Calculated properties

IrIn₂O₆ (space group P4₂/mnm) / DFT (r2SCAN) / elastic constant (C11) 218 GPa / elastic constant (C12) 175 GPa / elastic constant (C13) 144 GPa / elastic constant (C33) 346 GPa / elastic constant (C44) 63.9 GPa / elastic constant (C66) 132 GPa